According to DFT-LDA, tetragonal Ge5S3Te2 (#139) has an E_f of -0.17 eV atom⁻¹.

According to SCAN, trigonal Sn2Hf2S7Se (#156) (remark: doubtful: it includes the strain energy of another functional's geometry) has an E_f of -1.12 eV atom⁻¹.

According to DFT (PBEsol), hexagonal HfN (#194) (remark: doubtful) has an E_f of -1.92 eV atom⁻¹. In the lab, HfN (cubic, Fm-3m) shows a formation enthalpy of -88.24 kcal/mol.

According to DFT-LDA, Ni4Zn3Si3 (Pm) has an E_f of -0.40 eV atom⁻¹.

At the DFT (PBEsol) level, LuCo4P2 (P42/mnm) shows an E_f of -0.85 eV atom⁻¹.

At the rev-vdW-DF2 level, MoSn2Se6 (C2/m) shows an E_f of -0.31 eV atom⁻¹.

According to DFT (PBEsol), monoclinic NaLiSb2Se4 (#8) has an E_f of -0.62 eV atom⁻¹.

At the revPBE level, cubic Sr2TiMnO6 (#225) (remark: doubtful: it includes the strain energy of another functional's geometry) shows an E_f of -2.52 eV atom⁻¹.